First-principles data

r²SCAN+SOC run on orthorhombic Ru3W in Pmm2 finished: density of states within about 0.2 eV of the Fermi level = 0.831 states/eV per atom, mean Fermi velocity = 4.506 10⁵ m/s, energy relative to the P63/mmc structure = 39.90 meV/atom
optB88-vdW run on rhombohedral PdMgBa2 in R3m finished: density of states within about 0.2 eV of the Fermi level = 0.725 states/eV per atom, mean Fermi velocity = 3.193 10⁵ m/s, Drude plasma energy (mean over directions) = 2.367 eV, Drude plasma energy (in the basal plane) = 2.285 eV, Drude plasma energy (along c) = 2.523 eV, resistivity times mean free path, ρλ (mean over directions) = 43.88 10⁻¹⁶ Ω m²
r²SCAN+rVV10 run on trigonal In3Ni2 in P-3m1, +0.8% uniaxial strain along [11-20] finished: density of states within about 0.2 eV of the Fermi level = 0.312 states/eV per atom, energy relative to the unstrained cell = 0.464 meV/atom, uniaxial stress, positive in tension = 1.027 GPa
r²SCAN+rVV10 run on trigonal WTaSe3Te in P3m1 finished: density of states within about 0.2 eV of the Fermi level = 0.493 states/eV per atom
LDA run on tetragonal RuAlAs in P4/nmm finished: density of states within about 0.2 eV of the Fermi level = 0.288 states/eV per atom
LDA run on Ba2IrZnO6 in Fm-3m, -1% biaxial strain in the (001) plane (remark: not the ground state) finished: density of states within about 0.2 eV of the Fermi level = 0.690 states/eV per atom, spin polarisation near the Fermi level = 17.46 %, largest spin moment on one atom = 0.846 μB
optB88-vdW run on trigonal Pt2S3Te in P3m1, +3% biaxial strain in the (0001) plane, other dimensions held finished: density of states within about 0.2 eV of the Fermi level = 0.239 states/eV per atom, energy relative to the unstrained cell = 23.19 meV/atom, mean in-plane stress, positive in tension = 5.719 GPa
HSE06 run on rhombohedral ScNaO2 in R-3m, at 12 GPa finished: density of states within about 0.2 eV of the Fermi level = 0.455 states/eV per atom, mean Fermi velocity = 2.089 10⁵ m/s
r²SCAN run on Rh3Sn in I4/mmm, -1% biaxial strain in the (100) plane finished: density of states within about 0.2 eV of the Fermi level = 1.278 states/eV per atom, mean Fermi velocity = 2.128 10⁵ m/s, energy relative to the unstrained cell = 2.939 meV/atom, mean in-plane stress, positive in tension = -3.169 GPa
LDA run on Sr3PdAs4 in Immm, +2.4% biaxial strain in the (001) plane finished: density of states within about 0.2 eV of the Fermi level = 0.274 states/eV per atom, energy relative to the unstrained cell = 8.231 meV/atom, mean in-plane stress, positive in tension = 2.096 GPa
HSE06 run on tetragonal Mo5V3 in P4/mmm finished: density of states within about 0.2 eV of the Fermi level = 0.446 states/eV per atom
AM05 run on orthorhombic MoW2Ta in Imm2 finished: density of states within about 0.2 eV of the Fermi level = 0.373 states/eV per atom, mean Fermi velocity = 8.023 10⁵ m/s
HSE06 run on cubic Zn7Zr in Fm-3m finished: density of states within about 0.2 eV of the Fermi level = 0.410 states/eV per atom
r²SCAN-L run on cubic GaRhHfMg in F-43m finished: density of states within about 0.2 eV of the Fermi level = 0.504 states/eV per atom, mean Fermi velocity = 4.781 10⁵ m/s
M06-SX run on Hf2PdAl3 in R-3m finished: density of states within about 0.2 eV of the Fermi level = 0.424 states/eV per atom
PBEsol run on trigonal MoWSi2C4 in P3m1, +2% uniaxial strain along [0001] finished: density of states within about 0.2 eV of the Fermi level = 0.425 states/eV per atom, energy relative to the unstrained cell = 5.862 meV/atom, uniaxial stress, positive in tension = 8.218 GPa
AM05 run on orthorhombic Hf4N3O in Cmmm finished: density of states within about 0.2 eV of the Fermi level = 0.338 states/eV per atom
r²SCAN run on orthorhombic Ta6Te3S in Amm2, -3% uniaxial strain along [010] finished: density of states within about 0.2 eV of the Fermi level = 0.565 states/eV per atom
SCAN run on monoclinic WSeTe in C2/m, -3% biaxial strain in the (100) plane finished: density of states within about 0.2 eV of the Fermi level = 0.260 states/eV per atom
PBEsol run on trigonal InAuSb in P3m1 finished: density of states within about 0.2 eV of the Fermi level = 0.474 states/eV per atom, mean Fermi velocity = 10.64 10⁵ m/s, Drude plasma energy (mean over directions) = 8.145 eV, Drude plasma energy (in the basal plane) = 8.131 eV, Drude plasma energy (along c) = 8.172 eV, resistivity times mean free path, ρλ (mean over directions) = 8.639 10⁻¹⁶ Ω m²
HISS run on orthorhombic Rh2Ta in Cmcm, -3.6% biaxial strain in the (010) plane finished: density of states within about 0.2 eV of the Fermi level = 0.439 states/eV per atom, energy relative to the unstrained cell = 56.55 meV/atom, mean in-plane stress, positive in tension = -16.76 GPa
r²SCAN run on tetragonal Zr2Hf2O in P4/mmm finished: density of states within about 0.2 eV of the Fermi level = 0.677 states/eV per atom
SG4 run on tetragonal SnTa in I4/mmm, on the lattice of VSn finished: density of states within about 0.2 eV of the Fermi level = 0.802 states/eV per atom, mean Fermi velocity = 3.967 10⁵ m/s
r²SCAN run on orthorhombic Cd3MnO4 in Pmmm, on the lattice of MgCd3O4 finished: density of states within about 0.2 eV of the Fermi level = 0.109 states/eV per atom, spin polarisation near the Fermi level = 89.57 %, largest spin moment on one atom = 4.390 μB
r²SCAN+D3(BJ)-ATM run on TiAu4 in I4/m, +2.4% biaxial strain in the (110) plane (remark: doubtful: the average over energy may be far from the value at the Fermi level itself, and can even change the other way) finished: density of states within about 0.2 eV of the Fermi level = 0.641 states/eV per atom
rev-vdW-DF2 run on hexagonal GaAuPt in P63/mmc, on the lattice of PtNiGa finished: density of states within about 0.2 eV of the Fermi level = 0.310 states/eV per atom
HSE06 run on rhombohedral ZnGeAs2 in R3m finished: density of states within about 0.2 eV of the Fermi level = 0.063 states/eV per atom
rVV10 run on Ir3Mg in Cmmm finished: density of states within about 0.2 eV of the Fermi level = 0.857 states/eV per atom, mean Fermi velocity = 4.601 10⁵ m/s
r²SCAN run on orthorhombic Au8TaZr in Cmmm finished: density of states within about 0.2 eV of the Fermi level = 0.476 states/eV per atom
HSE06 run on orthorhombic Ti2ZrHfN4 in Pmm2 finished: density of states within about 0.2 eV of the Fermi level = 0.204 states/eV per atom
HSE06 run on tetragonal RhW in P4/nmm finished: density of states within about 0.2 eV of the Fermi level = 0.616 states/eV per atom, shear modulus (Hill average) = 98.53 GPa, Young's modulus (Hill average) = 267.1 GPa, elastic constant C11 = 400.2 GPa, elastic constant C12 = 325.2 GPa, elastic constant C13 = 254.5 GPa
LDA run on orthorhombic MoTi3Si2 in Fmm2, +2% uniaxial strain along [010], other dimensions held finished: density of states within about 0.2 eV of the Fermi level = 0.764 states/eV per atom, energy relative to the unstrained cell = 6.220 meV/atom, uniaxial stress, positive in tension = 6.616 GPa